DFT-r2SCAN gives scandium monosulfide (ScS) (space group P-6m2) a density of states within about 0.2 eV of the Fermi level of 1.353 states/eV per atom, a mean Fermi velocity of 2.217 10⁵ m/s, a shear modulus (Hill average) of 65.55 GPa, a Young's modulus (Hill average) of 162.1 GPa, an elastic constant C11 of 165.5 GPa and an elastic constant C12 of 65.97 GPa.
DFT-PBEsol predicts that NaYSSe (space group R3m) has a volume of 23.5 Å³ per atom.
DFT-r2SCAN gives cubic TiS2 (space group Fd-3m) a lattice constant a of 9.813 Å, a density of 3.149 g/cm³, a mean distance to the nearest neighbour of 2.427 Å and a mean distance from Ti to its 6 nearest neighbours of 2.427 Å. In experiments on TiS2 (P-3m1), the density is 3.22 g/cm³ (293 K).
DFT-HSE06 predicts that ZrVCo (space group Imma) (remark: doubtful: it relaxed to a cell whose proportions differ from the given one's by over 8%) has a computed band gap of 0.00 eV.